Calculated properties

1. interstitial O in loosely packed, low-density amorphous InGaZnO$_4$ (5.53 g/cm³), charge -2, as an oxide ion, with O bonded to Ga at 1.89 Å, Zn at 1.91 Å, In at 2.09 Å: DFT-r2SCAN (remark: a learned potential made the glass) highest defect-mode frequency in the harmonic, fixed-host approximation 627 cm⁻¹, net Bader charge of that oxygen atom -1.30 e